DFT results

| Formula | Symmetry | Case | Method | Remark | Result |
|---|---|---|---|---|---|
| RuRhCoAl3 | P4mm | Zn substituting for Al (next to 4 Rh and 4 Ru), 1 in 12 | HSE06 | - | electronic DOS in a window of about ±0.4 eV centered on the Fermi energy 0.247 states/eV per atom |
| Cu3Pt | Pm-3m | Be_Pt, 1 in 8 | PBEsol | doubtful | electronic DOS in a window of about ±0.4 eV centered on the Fermi energy 0.362 states/eV per atom |
| L12 SnPt3 | Pm-3m | Be_Pt, 4.17% Be | LDA | - | electronic DOS in a window of about ±0.4 eV centered on the Fermi energy 0.329 states/eV per atom |
| MgRu4FeGa2 | P4/mmm | - | optPBE-vdW | not the ground state | electronic DOS in a window of about ±0.4 eV centered on the Fermi energy 0.834 states/eV per atom; spin polarisation near the Fermi level 7.56 %; largest atomic spin magnetic moment 2.259 μB |
| Zn5AgCa2 | P21/m | - | TM | - | electronic DOS in a window of about ±0.4 eV centered on the Fermi energy 0.473 states/eV per atom |
| Al4ZnNi2Ti | I4/mmm | Sc_Ti, 1 in 4 | HSE06 | - | electronic DOS in a window of about ±0.4 eV centered on the Fermi energy 0.329 states/eV per atom |
| TcCs2Br4I2 | I4/mmm | - | HSE06 | doubtful: the run may have ended in a false, metastable or unconverged electronic or spin state | electronic DOS in a window of about ±0.4 eV centered on the Fermi energy 0.546 states/eV per atom |
| Hf3AuN | Pm-3m | - | HSE06 | - | electronic DOS in a window of about ±0.4 eV centered on the Fermi energy 0.392 states/eV per atom; G_Hill 103.9 GPa; polycrystalline Young's modulus (Hill) 262.4 GPa; elastic modulus C11 360.9 GPa; elastic modulus C12 96.66 GPa; elastic modulus C44 88.38 GPa |